With r²SCAN, we obtain for Sr3HfCu2Sb4 (space group I-42d) a calculated density of 5.82 g/cm^3, a ΔE vs. competing phases of 246 meV/atom and an atomisation energy per atom of 3.60 eV per atom.

With r²SCAN+rVV10, from the optical spectrum, we obtain for 1T-NbTe2 (space group P-3m1) a Drude plasma frequency of 3.39 eV.

Calculations on cubic Pd4HfMg3 (space group Im-3m) with GGA-PBEsol yield a net magnetization of 0.00 Bohr magnetons per atom.

With r²SCAN, we obtain for CsNa2CuO2 (space group Pnnm) a mean atomic volume of 18.8 Å3/atom.

Calculations on trigonal HgPb4Te5 (space group P3m1) with r²SCAN+rVV10 yield a calculated density of 7.96 g/cm^3, a ΔE vs. competing phases of 25 meV/atom and an atomisation energy per atom of 2.97 eV per atom.

Calculations on cubic ZnPt2Li (space group Fm-3m) with phonons alone in r²SCAN, at 300 K yield an electronic mean free path ℓ at room temperature of 30.3 nm.

With GGA-PBEsol, we obtain for trigonal SnInCuPt (space group P3m1) a net magnetization of 0.00 Bohr magnetons per atom.

Calculations on AcCuO2 (space group R-3m) with r²SCAN yield a calculated density of 6.77 g/cm^3 and an atomisation energy per atom of 5.73 eV per atom.

With HSE, we obtain for InNaSi2O6 clinopyroxene an E_f of -2.49 eV per atom.

With r²SCAN, we obtain for RbAu (space group Pnma) a net magnetization of 0.00 Bohr magnetons per atom.

With GGA-PBE, we obtain for cubic Ni3LiH4 (space group Pm-3m) a calculated density of 6.09 g/cm^3, a ΔE vs. competing phases of -19 meV/atom, an atomisation energy per atom of 3.27 eV per atom and a DOS at EF of 0.41 per eV per atom.

Calculations on tetragonal TiCuCs2Cl6 (space group I4/mmm) with HSE yield a calculated minimum direct energy gap of 2.70 eV, a calculated density of 3.63 g/cm^3 and a ΔE vs. competing phases of 32 meV/atom.

With HSE, we obtain for monoclinic P2Te4O13 (space group P21/c) a calculated minimum direct energy gap of 4.50 eV.

Calculations on TcOF5 (space group Pna21) with r²SCAN+rVV10 yield a calculated band gap Eg of 2.44 eV.

With r²SCAN, we obtain for orthorhombic Ba2OBr2 (space group Ibam) a calculated density of 4.70 g/cm^3, a ΔE vs. competing phases of -37 meV/atom and an atomisation energy per atom of 4.64 eV per atom.

With r²SCAN+rVV10, we obtain for thenardite (Na2SO4) (space group Fddd) a net magnetization of 0.00 Bohr magnetons per atom.

Calculations on triclinic HfKF5 (space group P-1) with r²SCAN, of the electrons alone, at long wavelengths yield a refractive index (RI) of 1.448 and a birefringence Δn of 0.025.

Calculations on hexagonal AlGaK2Si2 (space group P-6m2) with r²SCAN+rVV10 yield a calculated density of 2.34 g/cm^3 and an atomisation energy per atom of 3.19 eV per atom.

With r²SCAN, we obtain for orthorhombic Ga2Cu3Lu (space group Cmmm) a highest zone-centre vibrational wavenumber excluding the longitudinal-optical (LO) shift of 292 cm-1, a minimum optical vibrational frequency of 74 cm-1 and a frequency of Lu vibrating in phase with its periodic images of 94 cm-1.

With GGA-PBEsol, we obtain for cubic GaAuTa6 (space group Pm-3) a mean atomic volume of 17.1 Å3/atom.

With r²SCAN+rVV10, we obtain for orthorhombic Ca3GeSe4 (space group Pmn21) a largest principal effective mass of holes of 0.30 m0, an energy separation between the highest and second-highest valence bands at the VBM k-point of 0.93 eV, a minimum energy separation to the next conduction band for states near the CBM of 0.15 eV, a closest approach in energy of the top valence band to the next lower band around the VBM of 0.80 eV, an absolute CBM offset between spin channels of 0.00 eV and a magnitude of the exchange splitting of the valence band edge of 0.00 eV.

With r²SCAN+rVV10, we obtain for tetragonal KRbCs2Cl4 (space group P4/mmm) an E_f of -2.28 eV per atom.

Calculations on Tl3AsO4 (space group Imm2) with HSE yield a mean atomic volume of 20.8 Å3/atom.

Calculations on rhombohedral PbOHBr (space group R3m) with r²SCAN yield an E_f of -1.13 eV per atom.

Calculations on orthorhombic TiGa2ZnN4 (space group Pmn21) (temperature: 300) with Boltzmann equation in r²SCAN yield a κl,avg (300 K, phonon BTE, r2SCAN) of 54.37 W/mK, a κ_lat along the lowest-conductivity axis (T = 300 K, r²SCAN) of 51.70 W/mK, a highest-to-lowest directional ratio of lattice thermal conductivity κl at room temperature obtained by solving the BTE with r2SCAN force constants of 1.13, an average phonon linewidth-to-frequency ratio at room temperature from the Boltzmann transport equation with r2SCAN of 0.6 % and a ratio of coherence conductivity κc to total lattice thermal conductivity κL at room temperature (BTE with the r2SCAN functional) of 0.0 %.

With r²SCAN+rVV10, we obtain for rhombohedral AgLi4I (space group R-3m) a net magnetization of 0.03 Bohr magnetons per atom.

Calculations on CeOs4P12 (space group Im-3) with r²SCAN yield a calculated density of 7.98 g/cm^3, a ΔE vs. competing phases of -22 meV/atom and an atomisation energy per atom of 5.25 eV per atom.

With HSE, we obtain for tetragonal ReSr2NaO6 (space group I4/m) a calculated band gap Eg of 3.49 eV.

With r²SCAN with independent particles and HSE06's gap, at long wavelengths, we obtain for triclinic TiCa4N4 (space group P-1) a static birefringence Δn (IPA) of 0.061 and a long-wavelength refractive index (IPA) of 2.36.

With r²SCAN, we obtain for orthorhombic Tb3As2S (space group Immm) a modulus of rigidity of 60 GPa and a Young's modulus of elasticity of 147 GPa.

With HSE, we obtain for orthorhombic In2K3As3 (space group Cmce) a calculated minimum direct energy gap of 1.44 eV.

Calculations on rhombohedral Pd3Te2 (space group R32) with r²SCAN yield a calculated band gap Eg of 0.00 eV.